First-principles data

Compound & Case & Functional & q(Sb) from Bader partitioning, layer 6 [e] \\
\hline
adsorbate-free AlN(10$\bar{1}$0) & neutral Sb atom on N's site, A = 1.23 nm² per surface cell & r²SCAN+rVV10 & -2.19 \\